DFT results

We ran r²SCAN on PtAl4Ge5 (Cmcm, No. 63) (nonmagnetic calculation) and found that its E_form is -0.23 eV/atom.
When CuCr4VS8(100) (F-43m, No. 216) is calculated with r²SCAN (remark: may be polar), the γ_surf is 0.67 J/m2.
When SrZn2Sn2 (P2_1/m, No. 11) is calculated with the RPA on formation and cohesion (on r2SCAN's orbitals), the cohesive energy E_coh from ACFDT-RPA is 2.49 eV/atom.
We ran r²SCAN on Nb3Fe2CoB (Fd-3m) and found that its E_form is -0.16 eV/atom.
We ran r²SCAN on BaPt5In2 (Pna2_1, No. 33) and found that its V/N is 20.5 A^3/atom.
We ran r²SCAN on Be2Al6O11 (P-1) and found that its V/N is 8.3 A^3/atom.
We ran r²SCAN on YCrC2 (P63/mmc) and found that its V/N is 12.0 A^3/atom.
When Ag2Zn3SiAs4 (Pbca) is calculated with r2SCAN+rVV10, the V/N is 19.9 A^3/atom.
When SrSnAs2 (P2_1/m, No. 11) is calculated with the learned potential PET-MAD, at its own relaxed structure and not DFT's, the volume V after geometry optimisation with a machine-learned force field is 27.58 A^3/atom, the ML-potential energy of formation for structures optimised with the same potential is -0.546 eV/atom and the ML-potential decomposition energy (negative if stable, all structures relaxed with the same potential) is 202 meV per atom.
When K3Ta2TcO8F (Cmmm, No. 65) is calculated with r²SCAN, the calculated E_gap is 1.22 eV.
When Ti2TaC2 (P-3m1) is calculated with GGA-PBEsol, the net spin moment is 0.00 μ_B/atom.
We ran r2SCAN+rVV10 on Mg3Rh2Sb4 (R-3m) and found that its net spin moment is 0.00 μ_B/atom.